## InGa<sub>3</sub>Se<sub>4</sub> (Cm), -1.6% biaxial strain in the (100) plane
rev-vdW-DF2 results
conduction-band effective mass: 0.10 m_e

## Mg<sub>3</sub>PAs (Pmm2)
LDA results
conduction-band effective mass: 0.15 m_e